1. Cd2Al6Se2S9 (P1): HSE calculated energy gap 3.6 eV